(100)-oriented Fe1 Mn1 Si2 surface in #4, 8.9 Å thick film by PBEsol => net magnetic moment μ 0.5 Bohr magnetons per atom
(100)-oriented Ir1 Ni1 O6 Sr2 surface in #87, 8.2 Å thick film by LDA => net magnetic moment μ 0.3 Bohr magnetons per atom
Co5 Fe1 Zr6 in #65 by r2SCAN => net magnetic moment μ 0.4 Bohr magnetons per atom
ilmenite-type NaMnCl3 by WC => net magnetic moment μ 1.0 Bohr magnetons per atom
TaFeGe in P63mc, (11-20) surface, 8.1 Å film by r2SCAN => net magnetic moment μ 0.7 Bohr magnetons per atom
Mo1 Ni4 in #12 by PBEsol => net magnetic moment μ 0.3 Bohr magnetons per atom
(100)-oriented Co1 P2 Sr1 V1 surface in #119, 3.8 Å thick film by PBEsol+SOC => net magnetic moment μ 0.4 Bohr magnetons per atom
Ga3 Pu2 Zn1 in #166 by TM => net magnetic moment μ 1.8 Bohr magnetons per atom
(100)-oriented Ca1 Cl6 Cs1 Mn1 surface in #5, 10.4 Å thick film by r2SCAN => net magnetic moment μ 0.4 Bohr magnetons per atom
(100)-oriented Ga2 Mn5 Zn1 surface in #139, 3.8 Å thick film by r2SCAN+SOC => net magnetic moment μ 2.3 Bohr magnetons per atom
(0001)-oriented F6 Mg1 Mn2 surface in #148, 20.3 Å thick film by PBEsol => net magnetic moment μ 1.1 Bohr magnetons per atom
(110)-oriented Al4 Mn1 Ru5 surface in #123, 4.2 Å thick film by PBEsol+SOC => net magnetic moment μ 0.4 Bohr magnetons per atom